* V_Mo in the near-interface region of amorphous SiO₂ on a MoS₂ monolayer, z = 3.1 Å into the ML MoS₂ from interface 1, site with 6 S nearest neighbours: r2SCAN+rVV10 (remark: one site in one model; includes a wider rearrangement of the stack; the carrier is trapped on other atoms nearby; a broken-symmetry spin state; the same calculation in HSE06 missed its lab check) transition level above valence band of monolayer MoS2 (0/-1) 0.69 eV, transition level above valence band of monolayer MoS2 (-1/-2) 1.25 eV
* S-on-O substitution near the interface between an amorphous HfO₂ overlayer and a MoS₂ monolayer, at a depth of 0.9 Å in amorphous HfO₂ from interface 2, 3-fold coordinated by Hf: r2SCAN+rVV10 (remark: one site in one model; one charge is only metastable; a nearby site is lower; a lower state of another sort isn't counted; includes a wider rearrangement of the stack; not converged with the cell's size; the same calculation in HSE06 missed its lab check) transition level above valence band of monolayer MoS2 (+3/+2) -0.28 eV
* O vacancy near the interface between amorphous Al₂O₃ and monolayer MoS₂, Al₂O₃ on top, 1.5 Å from interface 1 on the amorphous Al₂O₃ side: HSE06+D3(BJ) (remark: one site in one model; one charge is only metastable; includes a wider rearrangement of the stack; a lower structure may be missing; this method missed its lab check) transition level above valence band of monolayer MoS2 (+2/+1) 3.48 eV, transition level above valence band of monolayer MoS2 (+2/0) 2.86 eV